{"formula": "NbMo₂CN₂", "sg": "P-6m2", "xc": "r2SCAN meta-GGA", "remark": "doubtful: it includes the strain energy of another functional's geometry", "formation energy [eV per atom]": -0.73}